Sn_Si at the C-core 90° Shockley partial in the basal plane of SiC (P63mc) (4H polytype, Burgers vector 1/3⟨1-100⟩, line along ⟨11-20⟩, glide plane (0001), core structure: glide set, with the single-period reconstruction, one defect per 12.3 Å of line) was studied in r²SCAN, where its nearest-neighbor distance of Sn at the dislocation core, charge state 0 equals 2.10 Å, its Löwdin Q(Sn), core site, charge state 0 equals 1.09 e, its distance of the lowest-energy site from the dislocation core centre, charge state 0 equals 3.1 Å and its percentage excess in Voronoi volume, in the pristine core, at its preferred site in charge state 0 equals 6.3 %.
Within r²SCAN, Sn_i in amorphous La2O3 (charge 0, mean over cells' lowest sites) (remark: this method missed its lab check; a learned potential made the glass) is found to have a shortest interatomic distance from Sn of 2.10 Å.